Simulation summary

| Formula | System | Theory | Remark | q(E_F = E_VBM), a-ZrO2 [e] | Charge state of lowest formation energy at the conduction band minimum of amorphous ZrO2 [e] |
|---|---|---|---|---|---|
| interstitial-type H defect near the boundary of non-crystalline ZrO2 on non-crystalline Al2O3 | 2.8 Å into the amorphous ZrO2 from interface 1, bonded to 1 O at charge +1, bonded to 2 Zr at charge -1 | HSE06 | one site in one model; shallow levels aren't counted; its depth differs with its charge | 1 | -1 |